At the transition-state theory on rev-vdW-DF2//r2SCAN+rVV10 (no better than guessing on published processes) level, the initial uptake of MoCl5 after the inhibitor bis(dimethylamino)dimethylsilane (100 Pa; a layer with a one-molecule gap in each cell wherever it stays) on clean Mo(110) compared with amorphous SiO2 with an OH density of 4.1 nm⁻² (precursor at 10 Pa) (remark: this method missed its lab check on sticking probabilities; first steps on ideal surfaces, not a film's selectivity; one patch of a glass that a learned potential made; the slab has a lower form; this approach missed its lab check on selectivity; uptake on Mo(110) is rough) shows a log10 of the uptake rate ratio of Mo(110) to SiO2 at 250 °C of 6.9.